First-principles data

Compound  Case  Method  Remark  Energy of the activated complex relative to the reactant in the gas phase [eV]
reaction Ir(MeCp)(cod)* → Ir(cyclo[CCH2CH2CHCHCH2CH2CH])(MeCp)* + H* on Ir(111) precovered with 5.6 NH per nm²  1.61 nm² cell, cod: 1,5-cyclooctadiene  r2SCAN+rVV10//rev-vdW-DF2  the same calculation in rev-vdW-DF2 missed its lab check on clean surfaces' barriers; the layer has a lower arrangement that the search missed; the search may have missed a lower arrangement of the layer; any barrier to entering the layer is left out  -0.35
decomposition of adsorbed RhCl(PF3)2 to adsorbed RhCl(PF3) and adsorbed PF3 on Rh(111) with 6.4 preadsorbed Cl atoms per nm²  surface cell area 1.57 nm²  optB88-vdW//rev-vdW-DF2  the same calculation in rev-vdW-DF2 missed its lab check on clean surfaces' barriers; the saddle has no imaginary mode on a rigid slab; any barrier to entering the layer is left out; the saddle is mainly another motion than the bond's breaking  -0.92
reaction RuCp2* → Ru(Cp)* + (Cp)* on Ru(0001) precovered with 10.1 O per nm²  surface cell area 1.59 nm²  rev-vdW-DF2  this method missed its lab check on clean surfaces' barriers; DFT didn't follow the whole path  1.17
HBr(ads) → Br(ads) + H(ads) on Mo(110) with 3.6 Br atoms per nm² preadsorbed  surface cell area 1.12 nm²  r2SCAN+rVV10//rev-vdW-DF2  the same calculation in rev-vdW-DF2 missed its lab check on clean surfaces' barriers; any barrier to entering the layer is left out; the saddle is mainly another motion than the bond's breaking  -0.59
Cl atom transfer from adsorbed SiCl2I2 to the Si-terminated (112) surface of tetragonal MoSi2, leaving SiClI2*  -  r2SCAN+rVV10//rev-vdW-DF2  the same calculation in rev-vdW-DF2 missed its lab check; the path may rise further; the barrier may be far too high, as the path may not begin at the reactant's lowest pose; only an estimate, as no saddle converged  -0.30